First-principles data

The reaction H(g) + H* → H2(g) (abstraction by a radical) at a surface C atom on H-covered diamond(111) (0.88 nm² cell) was studied in r2SCAN+rVV10, where its zero-point energy correction to the activation energy from the adsorbed state equals -0.07 eV, its ZPE contribution to the saddle-point energy relative to the separated reactants equals -0.06 eV, its ZPE(adsorbed state before reaction) − ZPE(separated reactants) equals 0.01 eV and its ΔZPE of reaction (separated reactants → separated products) equals -0.07 eV.
Within r2SCAN+rVV10, the ligand transfer O* + SOCl2 → O-SOCl* + Cl*, which hands Cl to a top Sn atom (originally bonded to 5 O) on clean (110) facet of rutile-structured SnO₂ (cell area 1.29 nm²) (remark: sensitive to the slab's thickness) is found to have a zero-point correction to the activation barrier from the adsorbed state of -0.01 eV, a change in zero-point energy from the separated reactants to the transition state of 0.01 eV, a ZPE correction to E_ads before reaction of 0.02 eV and a change in zero-point energy from the separated reactants to the product of 0.05 eV.
Within r2SCAN+rVV10, the reaction O-H* + HfCl4 → O-HfCl3* + HCl (first ligand exchange) on α-quartz SiO2(10-10) with 7.6 vicinal silanols per nm² (surface supercell of 1.31 nm²) is found to have a zero-point energy correction to the activation energy from the adsorbed state of -0.10 eV, a ZPE contribution to the saddle-point energy relative to the separated reactants of -0.09 eV, a ZPE(adsorbed state before reaction) − ZPE(separated reactants) of 0.01 eV and a ΔZPE of reaction (separated reactants → separated products) of -0.13 eV.
The reaction GeH3SiH3(g) + H* → SiH3* + GeH4(g) (exchange with a surface group; the two bonds swap partners) at a surface Ge atom next to Ge on H-covered Si(001)-2×1 (2.36 nm² cell) was studied in r2SCAN+rVV10, where its zero-point energy correction to the activation barrier from the adsorbed state equals -0.07 eV, its ΔE_ZPE of the TS, referenced to infinitely separated reactants equals -0.04 eV, its change in zero-point energy upon adsorption, before any reaction equals 0.03 eV and its ΔZPE (separated reactants → separated products) equals -0.01 eV.
Within r2SCAN+rVV10, the reaction AsH3(g) → AsH2* + H* (dissociative adsorption) at the two atoms of one dimer (bare Si and bare Si) on adsorbate-free Si(001)-(2×1) strained biaxially by −3.0% in the surface plane (surface supercell of 2.22 nm²) is found to have a zero-point energy correction to the activation energy from the adsorbed state of -0.08 eV, a ZPE contribution to the saddle-point energy relative to the separated reactants of -0.01 eV, a ZPE(adsorbed state before reaction) − ZPE(separated reactants) of 0.07 eV and a zero-point correction to ΔE_rxn, from the separated reactants to the product of 0.06 eV.
The ligand transfer Cl* + Al(CH3)3 → CH3* + AlCl(CH3)2, which hands CH3 to a top Cu atom (originally bonded to 4 Cl) on CuCl₂ (001) surface (cell area 1.67 nm²) was studied in r2SCAN+rVV10 (remark: a lower magnetic state may exist; its electronic state is in doubt), where its zero-point correction to the activation barrier from the adsorbed state equals -0.01 eV, its change in zero-point energy from the separated reactants to the transition state equals 0.00 eV, its ZPE correction to E_ads before reaction equals 0.01 eV and its ΔZPE of reaction (separated reactants → separated products) equals 0.05 eV.
The reaction H2(g) + F* → H* + HF(g) (exchange with a surface group; the two bonds swap partners) at a surface Ge atom on F-covered Ge(111) (1.25 nm² cell) was studied in r2SCAN+rVV10, where its zero-point energy correction to the activation energy from the adsorbed state equals 0.03 eV, its ZPE contribution to the saddle-point energy relative to the separated reactants equals 0.08 eV, its ZPE(adsorbed state before reaction) − ZPE(separated reactants) equals 0.04 eV and its ΔZPE of reaction (separated reactants → separated products) equals 0.12 eV.
The ligand transfer F* + SiHCl(CH3)2 → Cl* + SiHF(CH3)2, which hands Cl to a top Ga atom (originally bonded to 5 F) on GaF₃(011̄2) at its fivefold site (cell area 2.01 nm²) was studied in r2SCAN+rVV10, where its zero-point correction to the activation barrier from the adsorbed state equals -0.01 eV, its change in zero-point energy from the separated reactants to the transition state equals 0.03 eV and its ZPE correction to E_ads before reaction equals 0.04 eV.
Within r2SCAN+rVV10, the reaction H* + H* → H2(g) (recombinative desorption) at the two atoms of one dimer (Si-H and Si-H) on otherwise clean Si(001)-2×1, with one C atom just under the site (2.36 nm² cell) is found to have an E_ZPE(TS) − E_ZPE(initial state) of -0.10 eV and a ZPE contribution to the reaction energy, taken to the separated products of -0.17 eV.
The etch step HF(g) → F (on 1 Ga) + H (on 1 O) (HF splitting its H-F bond, starting over Ga and O) on fluorinated β-Ga2O3(010), with 2.9 terminal F and 8.7 bridging F per nm² (1.37 nm² cell) was studied in r2SCAN+rVV10 (remark: the surface is metastable, as it has a lower form), where its ZPE correction to the activation energy from the adsorbed state equals -0.07 eV, its vibrational zero-point correction to the saddle-point energy relative to the infinitely separated reactants equals 0.01 eV, its ΔE_ZPE of adsorption into the pre-reaction state equals 0.07 eV and its zero-point vibrational energy (ZPVE) contribution to the reaction energy from isolated reactants to product equals 0.12 eV.
Within r2SCAN+rVV10, the etch step *Hf + *OH + HF(g) → *Hf-F + H2O(g) (HF turning OH into H2O) on amorphous HfO₂ with an OH coverage of 6.7 nm⁻² (cell area 1.19 nm²) (remark: one patch of a glass that a learned potential made; other bonds change too) is found to have a zero-point correction to the activation barrier (from an intermediate) of -0.02 eV, a change in zero-point energy from the separated reactants to the transition state of 0.08 eV and a ΔZPE of reaction (separated reactants → separated products) of 0.00 eV.
Within r2SCAN+rVV10, the etch step *AgBr + *Br → AgBr2(g) (the Ag is an adatom, and takes Br from the terrace) on Ag(111) with 3.5×10¹⁴ cm⁻² Br adsorbed on the terrace (cell area 1.15 nm²) (remark: another form of the site takes a further ligand with no barrier) is found to have a ZPE(TS) − ZPE(IS) of -0.01 eV.